Computed values

[r2SCAN+rVV10] HoAgSe2 (P212121): density = 7.43 g/cm³, energy above competing phases = 12 meV/atom; vs measured: density = 7.17 g/cm³ (orthorhombic, AgErSe2 type, X-ray)
[DFT-r2SCAN] LaMgPdSi2 (P4/nmm): density = 5.39 g/cm³, energy above competing phases = 42 meV/atom, cohesive energy = 4.57 eV/atom, states at Fermi level = 0.28 per eV per atom